Computed values

- RhCo2Ni2 (Immm): DFT-PBE (remark: doubtful: it includes the strain energy of another functional's geometry) alloy formation enthalpy from the Immm parent compounds RhCo₄ and RhNi₄ -6.308 meV atom⁻¹
- WPb₂ (P6₂22): DFT-PBE E_f 1.10 eV per atom
- Na3LiF4 (Pm-3m): DFT-PBEsol ε∞ (isotropic average) 1.919, n_avg (long-wavelength limit, mean over directions) 1.385, linear birefringence (e-ray index minus o-ray index) 0.000
- (010)-oriented ZrP₂ surface (Pnma), 5.2 Å thick layer: BLYP electron work function 3.58 eV